Q: What does hybrid DFT (HSE06) give for Ti on Hf's site next to Zr on Hf's site in HfO2 [Pca21] (charge -2, spin 1, about C1 symmetry, nucleus: Hf with 7 O at 2.06 to 2.22 Å, 3.45 Å from the atom with the most spin) (remark: hardly checked against measurements for such a metal; the electron may be partly the host's own; the isotropic part lacks core polarization)?
A: The ¹⁷⁷Hf HFC principal value Aii (lowest in magnitude) is 3.43 MHz, the principal component of A(¹⁷⁷Hf) with the second-largest magnitude is 3.82 MHz and the principal component of A(¹⁷⁷Hf) with the largest absolute value is 3.86 MHz.